First-principles data

HSE06 (relaxed in HSE06) gives an O vacancy in amorphous InGaZnO4 of low density (5.24 g/cm³) (168-atom sample no. 8, Fermi level at the conduction band minimum, against ½O2) (remark: a learned potential made the glass; not checked against measurements) a lowest defect formation energy over all sites, charge state +2 of 2.72 eV.